Calculated properties

formula & method & remark & shortest bond between an W atom of the adsorbate and an W atom of the surface [Å] & adsorbate W–I bond length [Å] \\
\hline
WI/W(110) adsorption system & rev-vdW-DF2 & a pose with a barely broken bond is lower; some starts fell apart, so it may be short-lived & 2.50 & 2.64 \\